Calculated properties

* the reaction CH3NH2* → CH3NH* + H* on Si-terminated hexagonal MoSi2(10-11): rev-vdW-DF2 (remark: not checked against measurements) reaction energy for separately adsorbed reactants and products -0.55 eV
* the reaction RuH(PF3)* → RuH* + PF3* on Ru/Si-terminated CsCl-type RuSi(110): rev-vdW-DF2 (remark: this method puts whole depositions too far uphill) reaction energy for separately adsorbed reactants and products 0.36 eV
* otherwise clean pseudomorphic Si₀.₇₅Ge₀.₂₅(001)-2×1 on Si (−1.0% in-plane strain), reaction Cl* + H* → HCl(g) (recombinative desorption) at the two atoms of one dimer (Ge-Cl and Ge-H), lateral cell area of 2.36 nm²: rev-vdW-DF2//r2SCAN+rVV10 (remark: not checked against measurements; one random arrangement of the alloy) ΔE_rxn (separated products) 1.61 eV, reaction energy to the adsorbed products, before desorption 1.34 eV, desorption energy of the volatile product 0.27 eV
* conversion of the adsorbed acetylacetonate complex Al(acac)Cl to Al(acac)* and Cl* on RhAl(110) terminated by a mixed aluminum–rhodium layer, acac: acetylacetonate: rev-vdW-DF2 (remark: this method puts whole depositions too far uphill) reaction energy for separately adsorbed reactants and products 0.22 eV
* clean (0001) surface of ruthenium, reaction HfCp2Cl2 → Hf(C5H5)2Cl* + Cl* (HfCp2Cl2 = dichlorobis(cyclopentadienyl)hafnium) at a full inhibitor layer of bis(dimethylamino)dimethylsilane (bound by SiMe2(NMe2)2 → SiC6H17N2* + ½ H2; 1.9 per nm²), slab cell with a surface area of 1.57 nm²: rev-vdW-DF2//r2SCAN+rVV10 (remark: not checked against measurements; a product has no bond to the surface, and might desorb; the inhibitors move aside, over an unknown barrier) ΔE, separated reactants → adsorbed products 0.52 eV
* SiHI₃(a) → SiI₃(a) + H(a) on the Si-terminated (111) face of NiSi₂: r2SCAN+rVV10//rev-vdW-DF2 (remark: not checked against measurements) reaction energy for separately adsorbed reactants and products -1.13 eV
* NH₃* → NH₂* + H* on ethylbenzene-precovered Mo(110) (1.7 molecules/nm²), 1.75 nm² cell, PhEt: ethylbenzene: rev-vdW-DF2 (remark: not checked against measurements; the search may have missed a lower arrangement of the layer) reaction energy for separately adsorbed reactants and products -0.97 eV
* clean (111) surface of copper, reaction RuO4 → RuO3* + O* at a full inhibitor layer of butylamine (bound by BuNH2 → C4H10N* + ½ H2; 6.1 per nm²), less one molecule per cell,, slab cell with a surface area of 1.48 nm²: optB88-vdW//r2SCAN+rVV10 (remark: not checked against measurements) ΔE, separated reactants → adsorbed products -2.11 eV